Q: What does hybrid DFT (HSE06) give for BaLaNO (space group R3m) (+1.5% biaxial strain in the (10-10) plane)?
A: The V/N is 20.1 Å^3/atom.

Task: estimate the hybrid DFT (HSE06) result for FrO2Sc (space group P63/mmc, no. 194).
Answer: average electron effective mass 0.37 m0

Task: estimate the PET-MAD-S 1.6 (machine-learned potential) result for La2CuAu (space group Amm2).
Answer: V/N 26.2 Å^3/atom

Q: What does DFT-PBEsol give for SnSi2 (space group I-4m2) (remark: without LO-TO splitting)?
A: The highest optical phonon frequency at Γ is 433 cm-1.

Q: What does vdW-DF3-opt1 give for Ba3O9Sc2W (space group P-3m1, no. 164)?
A: The orientationally averaged effective hole mass (harmonic average) is 1.197 m0.

Q: What does DFT-PBEsol give for In2CS (space group P-4m2)?
A: The Debye temperature derived from elastic moduli is 314.3 K.

Task: estimate the HSE06+BSE result for AgInO8Se2 (space group C2/m, no. 12).
Answer: electron–hole binding energy of the lowest direct excitonic state 0.611 eV

Q: What does DFT (r2SCAN) give for GeHgSe (space group Pmn21, no. 31) (remark: doubtful: it relaxed to a cell whose proportions differ from the given one's by over 8%)?
A: The V/N is 27.7 Å^3/atom.

Q: What does DFT-PBEsol give for Sc2TiSe4 (space group Cmmm) (remark: without LO-TO splitting)?
A: The highest optical phonon frequency at Γ is 283 cm-1.

Task: estimate the DFT-PBEsol result for CaMnSe2 (space group R-3m, no. 166) (remark: not the ground state; doubtful: the gap is so narrow that the bands may be crossed or inverted).
Answer: computed Eg 0.03 eV

Task: estimate the optPBE-vdW result for Ni2Ti3Zn3 (space group P-62m, no. 189).
Answer: DOS within ~0.2 eV of EF 0.905 states/eV per atom

Task: estimate the RPA@r2SCAN result for LiTiCu4 (space group F-43m).
Answer: formation energy 0.03 eV per atom